First-principles data

SnPt$_2$S$_2$Te$_4$ (space group C2/m, No. 12) by r²SCAN+rVV10 -> calculated band gap 0.00 eV
InGaSSe (space group P3m1), -0.75% biaxial strain in the (0001) plane by r²SCAN+rVV10 -> calculated smallest direct gap 1.088 eV